At the r²SCAN+rVV10 level, single-layer NbOI2-type TaOBrI with Br up and I down (polar initial guess, then relaxed) (remark: it has no polar well) shows a lattice constant along the metal–oxygen chains of 3.852 Å, a lattice constant along the direction of the halogen bridges of 7.210 Å and a metal dimerization d_long − d_short across the halogen bridges of 1.192 Å.

At the GGA-PBEsol level, 1L-TiOBr2 in the NbOI2-type phase (polar initial guess, then relaxed) (remark: not checked against measurements) shows a lattice constant along the metal–oxygen chains of 3.748 Å, a lattice constant along the direction of the halogen bridges of 7.225 Å, a distance between the top and bottom atomic planes of 3.62 Å, a metal dimerization d_long − d_short across the halogen bridges of 0.000 Å, an in-plane polarization P_2D of 193 pC/m and an effective charge per metal atom averaged over the polar displacement of 9.4 e.